Simulation summary

| Compound | Space group | System | Method | Calculated band gap [eV] | lab value |
|---|---|---|---|---|---|
| Sr2ZnNAs | P21/m | - | PBEsol+D3(BJ) | 0.69 | - |
| germanium(II) selenide (GeSe) | Cmc2_1 | fixed SiSe cell | HSE06 | 0.84 | unstrained GeSe (orthorhombic, Pnma): band gap 1.1 eV (indirect) |
| MgCdZnTe3 | Imm2 | - | PBEsol | 1.23 | - |
| ReSeTe | P3m1 | - | rVV10 | 0.00 | - |